First-principles data

## Mg6AgZn (space group I4/mmm)
DFT-r2SCAN results
colour CIELAB (L*): 95
colour CIELAB (a*): 0.00
colour CIELAB (b*): -1
colour CIELAB (C*): 1

## monoclinic Ba2ZnO3 (space group C2/c)
DFT-r2SCAN results
electron density of states mass: 0.42 m_e
effective density of conduction states at 300 K: 6.8e+18 per cm³
distance to the next conduction band: 0.99 eV
hole mass: 5.8 m_e
hole density of states mass: 12 m_e
effective density of valence states at 300 K: 1e+21 per cm³